DFT results

When Ga4Au3La in #123 is calculated with DFT (r2SCAN), the volume is 20.2 Å³ per atom.
When C15H17FN2O5 in P21 is calculated with r2SCAN+rVV10, the calculated least direct gap is 2.36 eV.
When Sc6C2PSe3 in #12 is calculated with DFT (r2SCAN), the electrons per atom (filled shells, Se 4p) is 4.8 and the band centre from the Fermi level (filled shells, Se 4p) is -4.19 eV.
We ran DFT (r2SCAN) on AlAu2Zr3 in #123 and found that its states at Fermi level with spin-orbit coupling is 0.77 per eV per atom.
When beta-CrSr2O4 in #33 is calculated with r2SCAN+U, the electrons per atom (filled shells, Cr 3d) is 4.0, the band centre from the valence band top (filled shells, Cr 3d) is -3.67 eV, the electrons per atom (filled shells, O 2p) is 5.1 and the band centre from the valence band top (filled shells, O 2p) is -3.50 eV.
When YMoFe11 in Imm2 is calculated with DFT (r2SCAN), the states at the Fermi level per eV per atom of its element (Y 4d) is 0.44, the states at the Fermi level per eV per atom of its element (Mo 4d) is 1.51 and the states at the Fermi level per eV per atom of its element (Fe 3d) is 0.45.
We ran DFT (r2SCAN) on Ta2MnB2 in P4/mbm and found that its largest spin moment within a sphere is 1.36 μB and its best other order less best altermagnet is -19 meV per magnetic atom.
When LiSi2As3 in #9 is calculated with DFT (r2SCAN), the electrons per atom (filled shells, Si 3p) is 2.4, the electrons per atom (filled shells, As 4s) is 1.6, the band centre from the valence band top (filled shells, As 4s) is -10.86 eV, the electrons per atom (filled shells, As 4p) is 3.8 and the band centre from the valence band top (filled shells, As 4p) is -2.93 eV.